Simulation summary

β-Ga2O3, Tc on Ga's site, in its lowest form at each charge
functional: r²SCAN
remark: not checked against measurements
relaxation volume (charge +1, Fermi level at the valence band top): 3.8 Å³
relaxation volume (charge +1, Fermi level at the conduction band bottom): 11.0 Å³

H(ads) layer on the Mo/Si-terminated (110) facet of tetragonal MoSi2, surface cell area 1.25 nm²
functional: r²SCAN+rVV10//rev-vdW-DF2
remark: not checked against measurements
mean formation energy per adsorbate (0.8 per nm², against H2(g)): -0.24 eV
mean formation energy per adsorbate (2.4 per nm², against H2(g)): -0.29 eV
mean formation energy per adsorbate (5.6 per nm², against H2(g)): -0.27 eV
mean formation energy per adsorbate (8.0 per nm², against H2(g)): -0.29 eV
mean formation energy per adsorbate (11.2 per nm², against H2(g)): -0.29 eV
mean formation energy per adsorbate (13.6 per nm², against H2(g)): -0.26 eV

amorphous TiO2 with 4.1 OH per nm², reaction C3H9Si* + H2O → C3H10OSi + H* at a full inhibitor layer of (dimethylamino)trimethylsilane (bound by SiMe3(NMe2) + H* → SiC3H9* + C2H7N; 3.4 per nm²), 1.46 nm² cell, gas at 10 Pa
functional: transition-state theory on rev-vdW-DF2//r²SCAN+rVV10
remark: r2SCAN+rVV10 missed its lab check on layers' densities and losses; one patch of a glass that a learned potential made; with estimated vibrations
log10 of the net rate per site in s⁻¹, ignoring competing reactions (150 °C): -9.1
log10 of the net rate per site in s⁻¹, ignoring competing reactions (250 °C): -7.2
log10 of the net rate per site in s⁻¹, ignoring competing reactions (350 °C): -5.9
log10 of the net rate per site in s⁻¹, ignoring competing reactions (450 °C): -5.0

CdS (space group P63mc), extrinsic stacking fault on (0001)
functional: r²SCAN
remark: not checked against measurements
fault energy: 18.4 mJ/m²
fault energy before relaxation: 18.5 mJ/m²